First-principles data

| formula | case | method | remark | quadrupole coupling C_Q of ¹⁷O [MHz] | field-gradient asymmetry η |
|---|---|---|---|---|---|
| amorphous InGaZnO4 (cooled at 270 K/ps) | O atom (bonded to 1 In and 2 Ga; 1.90 Å from the defect) at an O vacancy holding one H (charge +1; as H on metal; the missing O was bonded to 2 In and 1 Ga; nearest metals Ga at 1.5 Å, In at 2.2 Å, In at 2.7 Å, Ga at 3.5 Å and Ga at 3.6 Å) | r2SCAN | such values missed their lab check; a learned potential made the glass | 5.37 | 0.70 |